Calculated properties

Ge₃N₈Si₃ [#9] (ε_biax = +1% in the (001) plane) was studied in DFT-PBEsol, where its strain energy equals 2.780 meV atom⁻¹ and its ⟨σ∥⟩ (tension positive) equals 4.034 GPa.
Within PET-MAD-S 1.6 (machine-learned potential), AgAuPt₂ [#10] (+3.6% shear, axes [010] and [001]) is found to have a strain energy of 2.028 meV atom⁻¹ and a τ_shear of 1.153 GPa.
Within PET-MAD-S 1.6 (machine-learned potential), C₂Ge₂Si₃Sn [#156] (+2% biaxial strain in (0001), no Poisson relaxation) is found to have a strain energy of 9.978 meV atom⁻¹ and a ⟨σ∥⟩ (tension positive) of 4.538 GPa.
Si₆Ta₂V [#21] (+3% biaxial strain in (001), no Poisson relaxation) was studied in SevenNet-l3i5 (machine-learned potential), where its strain energy equals 28.23 meV atom⁻¹ and its ⟨σ∥⟩ (tension positive) equals 9.769 GPa.
ferroelectric lithium niobate [#161] (-1.5% uniaxial deformation along [11-20], cell otherwise fixed) was studied in PET-OMAD-S (machine-learned potential), where its strain energy equals 1.524 meV atom⁻¹ and its uniaxial stress (tension positive) equals -3.055 GPa.
Within PET-OMat-S (machine-learned potential), Hf₃TiW₈ [#160] (uniaxial [0001] strain of -0.8%) is found to have a strain energy of 0.973 meV atom⁻¹ and a uniaxial stress (tension positive) of -2.135 GPa.
Al₃Co₂Cu [#12] (ε_biax = -1.2% in the (001) plane) was studied in EAM (force field) (remark: doubtful: it relaxed to a cell whose proportions differ from the given one's by over 8%), where its strain energy equals 2.074 meV atom⁻¹ and its ⟨σ∥⟩ (tension positive) equals -1.988 GPa.
Within DFT-r2SCAN, Al₅Rh₂Ru₃ [#123] (ε_biax = +2% in the (100) plane) (remark: doubtful: it includes the strain energy of another functional's geometry) is found to have a strain energy of 9.421 meV atom⁻¹.
Within PET-OMAD-S (machine-learned potential), Hf2ZrCN2 [Imm2] (+1% biaxial strain in the (001) plane) is found to have a strain energy of 3.557 meV atom⁻¹ and a ⟨σ∥⟩ (tension positive) of 4.752 GPa.
Within PET-OMat-S (machine-learned potential), GeSi5C6 [P31m] (-0.5% biaxial strain in the (10-10) plane) is found to have a strain energy of 0.853 meV atom⁻¹ and a ⟨σ∥⟩ (tension positive) of -2.593 GPa.
Within MACE-MPA-0 (machine-learned potential), Co2NiSi6 [I4/mmm] (-1% uniaxial strain along [100]) is found to have a strain energy of 0.781 meV atom⁻¹ and a uniaxial stress (tension positive) of -1.892 GPa.
As₂In₅P₃ [#119] (uniaxial [100] strain of +0.5%) was studied in DFT-PBE, where its strain energy equals 0.152 meV atom⁻¹ and its uniaxial stress (tension positive) equals 0.366 GPa.
Within PET-OMAD-S (machine-learned potential), CuSn₃Zr₅ [#193] (uniaxial [11-20] strain of -3%) is found to have a strain energy of 10.44 meV atom⁻¹ and a uniaxial stress (tension positive) of -5.557 GPa.
CdHg5Te6 [P31m] (+0.75% shear strain between [1-100] and [0001]) was studied in DFT-PBEsol, where its strain energy equals 0.066 meV atom⁻¹ and its τ_shear equals 0.082 GPa.
Within DFT-r2SCAN, GeS₃SeSn [#46] (ε_biax = +1.5% in the (001) plane) is found to have a strain energy of 2.983 meV atom⁻¹ and a ⟨σ∥⟩ (tension positive) of 1.487 GPa.
BST50 [#38] (uniaxial [001] strain of -4.5%) was studied in DFT-PBEsol, where its strain energy equals 20.52 meV atom⁻¹ and its uniaxial stress (tension positive) equals -12.67 GPa.
Within DFT-r2SCAN, PbZrO3 [Amm2] (-1.6% biaxial strain in the (001) plane) (remark: doubtful) is found to have a strain energy of 6.816 meV atom⁻¹.
Within DFT-PBEsol, a 2D sheet of tin disulfide (under an in-plane biaxial strain of +0.75%) is found to have a strain energy of 1.136 meV atom⁻¹ and an average in-plane stress (tensile positive) of 0.674 N/m.
Within DFT-PBEsol, ZrGeO4 [R-3m] (+3.6% shear strain between [1-100] and [0001]) is found to have a strain energy of 1.534 meV atom⁻¹ and a τ_shear of 0.536 GPa.
Si6Ge3CSn2 [Cm] (-2.25% biaxial strain in the (001) plane) was studied in GFN1-xTB (tight binding), where its strain energy equals 7.437 meV atom⁻¹ and its ⟨σ∥⟩ (tension positive) equals -1.571 GPa.
GaInN₂ [#156] (ε_biax = +1% in the (0001) plane) was studied in DFT-PBE, where its strain energy equals 2.254 meV atom⁻¹ and its ⟨σ∥⟩ (tension positive) equals 2.695 GPa.
Ge₄Si [#74] (ε_biax = -0.75% in the (010) plane) was studied in GFN1-xTB (tight binding), where its strain energy equals 1.141 meV atom⁻¹ and its ⟨σ∥⟩ (tension positive) equals -1.021 GPa.
TiSnS4 [Imma] (-1% uniaxial strain along [100]) was studied in DFT-PBE, where its strain energy equals 0.689 meV atom⁻¹ and its uniaxial stress (tension positive) equals -0.889 GPa.
TaNb3S4Se4 [P3m1] (+3.6% biaxial strain in the (0001) plane, other dimensions held) was studied in PBE+D3(BJ), where its strain energy equals 33.14 meV atom⁻¹ and its ⟨σ∥⟩ (tension positive) equals 6.995 GPa.
Within DFT-PBEsol, CdHgPBr [Pmm2] (+1.5% uniaxial strain along [010]) is found to have a strain energy of 1.699 meV atom⁻¹ and a uniaxial stress (tension positive) of 1.287 GPa.
silica [#15] (+3% uniaxial deformation along [001], cell otherwise fixed) was studied in BKS (force field) (remark: doubtful: it relaxed to a cell whose proportions differ from the given one's by over 8%), where its strain energy equals 2.973 meV atom⁻¹ and its uniaxial stress (tension positive) equals 2.351 GPa.
Within SevenNet-l3i5 (machine-learned potential), Zn4ZrP2As2 [P4/mmm] (+1% biaxial strain in the (001) plane) is found to have a strain energy of 1.507 meV atom⁻¹ and a ⟨σ∥⟩ (tension positive) of 1.182 GPa.
Within DFT-PBE, GaInN₃Sc [#156] (+2.25% uniaxial deformation along [1-100], cell otherwise fixed) is found to have a strain energy of 4.851 meV atom⁻¹ and a uniaxial stress (tension positive) of 5.003 GPa.
ZrSnHf2Si2O12 [C2] (-3% uniaxial strain along [010], other dimensions held) was studied in PET-OMAD-S (machine-learned potential), where its strain energy equals 5.168 meV atom⁻¹ and its uniaxial stress (tension positive) equals -2.645 GPa.
Within DFT-PBE, Sr2AgO4 [I4/mmm] (+1% uniaxial strain along [100]) is found to have a strain energy of 0.729 meV atom⁻¹ and a uniaxial stress (tension positive) of 1.728 GPa.
Within DFT-PBEsol, Al₄Co₁₅ [#123] (-3% biaxial strain in (001), no Poisson relaxation) (remark: doubtful) is found to have a strain energy of 28.22 meV atom⁻¹.
Within PET-MAD-S 1.6 (machine-learned potential), La₂Ni₇ [#166] (+2% biaxial strain in (0001), no Poisson relaxation) is found to have a strain energy of 10.15 meV atom⁻¹ and a ⟨σ∥⟩ (tension positive) of 5.355 GPa.